First-principles data

Formula & measured & Functional & Density [g/cm³] & Energy above competing phases [meV/atom] & States at Fermi level [per eV per atom] \\
\hline
1T-SiTe$_{2}$ & SiTe2 (phase not stated): density 4.39 g/cm³ & optB86b-vdW & 5.68 & 73 & 0.56 \\